DFT results

Crystal & Symmetry & Case & Functional & Result \\
\hline
trigonal SrY2S3 & P-3m1, #164 & ordered P-3m1 structure with 17% unlike-atom pairs & DFT-HSE06 & average DOS within approximately ±0.4 eV of the Fermi level 0.277 states/eV per atom \\
rhombohedral Hg4PbTe5 & R-3m, #166 & at the lattice parameters of Cd4PbTe5 & DFT-HSE06 & calculated band-gap energy 0.0 eV \\
Mo6SnGa & P4/mmm & - & DFT-PBEsol & calculated band-gap energy 0.0 eV \\
Mg3InTe4 & Cmmm & - & PET-OMat-S (machine-learned potential) & VRH shear modulus G 25.33 GPa; E_Hill 63.66 GPa; ν_VRH 0.257; longitudinal acoustic velocity (polycrystalline average) 3.861 km s⁻¹; polycrystalline shear wave velocity 2.208 km s⁻¹; Debye temperature from elastic wave velocities 240.8 K \\